Computed values

Calculations on In3 Rh1 Sc3 Si2 (P6̄2m) with GGA-PBEsol yield a softest optical mode frequency at q = 0 (negative if unstable) of 107.9 cm^-1, an ab-plane electron-phonon resistivity at 300 K of 30.30 μΩ-cm, a phonon-limited electrical resistivity ρc at 300 K of 35.52 μΩ-cm, a λ of 0.220 and an electron mean free path λ (300 K) of 9.505 nm.

Calculations on Ta4MoC4 (I4/m) with r²SCAN yield a softest optical mode frequency at q = 0 (negative if unstable) of 133.4 cm^-1.

Calculations on Fe2 O6 Sb1 Sc1 (R3) with PET-OMat-S (machine-learned potential) (remark: not the ground state) yield a softest optical mode frequency at q = 0 (negative if unstable) of 144.1 cm^-1.

Calculations on Br1 Cl3 K1 Na2 Tl1 (Pm) (+3% biaxial strain in (001), no Poisson relaxation) with CAM-B3LYP yield a softest optical mode frequency at q = 0 (negative if unstable) of 40.02 cm^-1.

With GGA-PBEsol, we obtain for La1 Ni1 O4 (P1̄) (-2% strain applied along the [001] axis) a softest optical mode frequency at q = 0 (negative if unstable) of 98.15 cm^-1.

With LDA, we obtain for Cd2 Mg1 Pb1 S1 Se3 (Pm) a softest optical mode frequency at q = 0 (negative if unstable) of 24.95 cm^-1.

Calculations on Ge1 Pb1 Te4 (I422) (+1% biaxial strain in (001), no Poisson relaxation) with HSE06 yield a softest optical mode frequency at q = 0 (negative if unstable) of -111.0 cm^-1.

With PET-OMat-S (machine-learned potential), we obtain for Si11 Sn3 (I4̄m2) a softest optical mode frequency at q = 0 (negative if unstable) of 51.22 cm^-1, a lattice thermal conductivity at 300 K, averaged over x, y and z of 28.50 W/m·K, a κL (⊥ c, 300 K) of 36.87 W/m·K and a direction-averaged lattice contribution to the thermal conductivity at 300 K with every element isotopically pure of 30.78 W/m·K.